{"formula": "Ca2Pt2Sn", "sg": "C2/c", "xc": "r2SCAN", "g(E_F) [per eV per atom]": 0.50}
{"formula": "CsCaBiCl6", "sg": "P312", "xc": "r²SCAN+rVV10", "mean Bader charge on cesium atoms [e]": 0.90, "mean Bader charge on calcium atoms [e]": 1.60, "mean Bader charge on bismuth atoms [e]": 1.77, "mean Bader charge on chlorine atoms [e]": -0.71}
{"formula": "CoCr(BO3)2", "sg": "R-3", "xc": "HSE06", "largest magnitude of the magnetisation integrated over one Cr-centred atomic sphere [μB]": 2.49}
{"formula": "Li2AgCaF8", "sg": "C2/m", "xc": "r2SCAN", "energy separation to the next valence band of the same spin [eV]": 0.00}
{"formula": "Ca2GeN2", "sg": "P4_2/mbc", "xc": "r2SCAN", "formation enthalpy [eV/atom]": -0.97}
{"formula": "LaRuAl3", "sg": "P6_3/mmc", "xc": "r2SCAN", "formation enthalpy [eV/atom]": -0.57}
{"formula": "NbV2O7", "sg": "Pa-3", "xc": "r²SCAN+U", "mean Nb Bader volume [Å³]": 9.2, "mean V Bader volume [Å³]": 8.1, "mean O Bader volume [Å³]": 18.2}
{"formula": "La5PtIn2", "sg": "Pbam", "xc": "r2SCAN", "reflectivity at 450 nm [%]": 52, "reflectivity at 550 nm [%]": 57, "reflectivity at 633 nm [%]": 57, "reflectivity at 650 nm [%]": 57}
{"formula": "C8H24N4O20P4", "sg": "P-1", "xc": "r²SCAN+rVV10", "oxygen 2p occupation number per atom": 4.9, "O 2p-band center vs. VBM (occupied states) [eV]": -2.99, "nitrogen 2p occupation number per atom": 3.9, "N 2p-band center vs. VBM (occupied states) [eV]": -6.63}
{"formula": "BaAu6Ga", "sg": "R-3m", "xc": "r2SCAN", "mean Ba Bader volume [Å³]": 25.6, "mean Au Bader volume [Å³]": 23.7, "mean Ga Bader volume [Å³]": 13.0}
{"formula": "ScPSe3S", "sg": "P-1", "xc": "r²SCAN+rVV10", "scandium 3d occupation number per atom": 1.6, "Sc 3d-band center vs. VBM (occupied states) [eV]": -2.05, "phosphorus 3p occupation number per atom": 2.9, "selenium 4p occupation number per atom": 4.5, "Se 4p-band center vs. VBM (occupied states) [eV]": -2.27, "sulfur 3p occupation number per atom": 4.5}
{"formula": "CaYNi4Si4", "sg": "P4/mmm", "xc": "r2SCAN", "remark": "metallic, and in good metals electrons carry most of the heat", "Pugh's ratio B/G": 1.80, "v_l [km s⁻¹]": 6.52, "transverse wave speed c_T [km s⁻¹]": 3.68, "average acoustic velocity [km s⁻¹]": 4.10, "θ_D [K]": 495, "theoretical minimum κ_L [W m-1 K-1]": 1.3}
{"formula": "TaNb3S6", "sg": "P6322", "xc": "r2SCAN", "S quadrupolar coupling magnitude [MHz]": 3.38, "highest S NQR frequency [MHz]": 1.69}
{"formula": "Y3In2Al4", "sg": "C2/m", "xc": "r2SCAN", "aluminum 3p occupation number per atom": 2.2, "DOS-weighted average of E − E_F over occupied Al 3p states [eV]": -2.95}
{"formula": "C12H10N2O4SZn", "sg": "C2/c", "xc": "r²SCAN+rVV10", "Zn quadrupolar coupling magnitude [MHz]": 9.69, "highest Zn NQR frequency [MHz]": 2.82, "electric field gradient (EFG) V_zz at sulfur nuclei [×10²¹ V/m²]": -3.12, "η_Q(S)": 0.77, "S quadrupolar coupling magnitude [MHz]": 5.23, "highest S NQR frequency [MHz]": 2.86}
{"formula": "C8H8N2Na2O14U", "sg": "P-1", "xc": "r²SCAN+U", "elastic tensor component C44 [GPa]": 21.2, "elastic tensor component C55 [GPa]": 14.9, "elastic tensor component C66 [GPa]": 26.4, "elastic tensor component C14 [GPa]": 2.1, "elastic tensor component C15 [GPa]": -12.2, "elastic tensor component C16 [GPa]": -15.0}
{"formula": "CaCoSi2", "sg": "Cmcm", "xc": "r2SCAN", "partial DOS of Ca 3d states at E_F per eV and Ca atom": 0.24, "partial DOS of Co 3d states at E_F per eV and Co atom": 0.57, "partial DOS of Si 3p states at E_F per eV and Si atom": 0.22}
{"formula": "BaCaAu", "sg": "P2_1/c", "xc": "r2SCAN", "plasma frequency [eV]": 2.27, "Fermi-surface rms average of v_F [×10⁵ m/s]": 3.27, "ρλ [×10⁻¹⁶ Ω m²]": 32.8, "lowest free-carrier plasma energy [eV]": 2.12, "largest principal plasma frequency [eV]": 2.54, "ρ_0λ along the best axis [×10⁻¹⁶ Ω m²]": 26.4}
{"formula": "Ca2Au8Sn", "sg": "C2/m", "xc": "r2SCAN", "unscreened Drude plasma frequency ħω_p [eV]": 5.50, "minimum unscreened plasma energy over polarizations [eV]": 4.36, "energy of the lowest-lying plasmon [eV]": 9.44, "−Re(ε)/Im(ε) at a wavelength of 633 nm": 0.83, "total solar absorptance of an opaque surface [%]": 30, "T_lum (film thickness 10 nm) [%]": 28}
{"formula": "Sc3ZnN", "sg": "Pm-3m", "xc": "r2SCAN", "reflectivity at 450 nm [%]": 49, "reflectivity at 550 nm [%]": 50, "reflectivity at 633 nm [%]": 49, "reflectivity at 650 nm [%]": 48}
{"formula": "Sc4AsSe4", "sg": "I4/m", "xc": "r2SCAN", "shear modulus [GPa]": 46.2, "elastic modulus (E) [GPa]": 113, "Poisson's ratio": 0.22, "ρ [g/cm3]": 4.69, "bulk modulus of elasticity [GPa]": 66.4, "Ranganathan–Ostoja-Starzewski anisotropy index": 0.36}
{"formula": "LiScPtIn", "sg": "F-43m", "xc": "r2SCAN", "first-neighbor distance r(Li–In) [Å]": 2.82, "first-neighbor distance r(Sc–Pt) [Å]": 2.82}
{"formula": "Ca2Cu3AgGe4", "sg": "P-4m2", "xc": "r2SCAN", "ρ × λ (worst axis) [×10⁻¹⁶ Ω m²]": 14.9}
{"formula": "NaCuCdF6", "sg": "P-31c", "xc": "r2SCAN", "atomic volume [Å3/atom]": 13.3}
{"formula": "SrAgScSe3", "sg": "P21/m", "xc": "r2SCAN", "energy above the ground-state hull [meV atom⁻¹]": 18, "cohesive energy [eV/atom]": 4.35, "ρ [g/cm3]": 5.40}
{"formula": "Ba2RhPt3Sn4", "sg": "P-4m2", "xc": "r2SCAN", "g(E_F) [per eV per atom]": 0.54}
{"formula": "C4H7AgN2O3", "sg": "C222_1", "xc": "r²SCAN+rVV10", "elastic tensor component C11 [GPa]": 122, "elastic tensor component C12 [GPa]": 21.9, "elastic tensor component C13 [GPa]": 16.8, "elastic tensor component C22 [GPa]": 32.6, "elastic tensor component C23 [GPa]": 19.6, "elastic tensor component C33 [GPa]": 51.6}
{"formula": "Cs2Np2(PO4)F7", "sg": "P21/c", "xc": "r²SCAN+U", "atomic volume [Å3/atom]": 16.5}
{"formula": "Sc3GaO", "sg": "P63/mmc", "xc": "r2SCAN", "reflectivity at 450 nm [%]": 41, "reflectivity at 550 nm [%]": 41, "reflectivity at 633 nm [%]": 45, "reflectivity at 650 nm [%]": 46}
{"formula": "NaTlCd2Cl6", "sg": "C2/c", "xc": "r²SCAN+rVV10", "formation enthalpy [eV/atom]": -1.46}
{"formula": "LiCaYS3", "sg": "C2/m", "xc": "r2SCAN", "formation enthalpy [eV/atom]": -2.19}
{"formula": "K2LiMnO4", "sg": "C2/m", "xc": "r²SCAN+U", "CBM effective mass [mₑ]": 7.30}